{"formula": "orthorhombic zinc germanium dinitride", "sg": "Pna21", "xc": "DFT-r2SCAN", "remark": "doubtful: it includes the strain energy of another functional's geometry", "energy per atom referenced to the R3m structure [meV per atom]": -199.5}
{"formula": "hexagonal carborundum", "sg": "P-6m2", "xc": "non-SCC DFTB (tight binding)", "energy per atom referenced to the R3m structure [meV per atom]": 1310}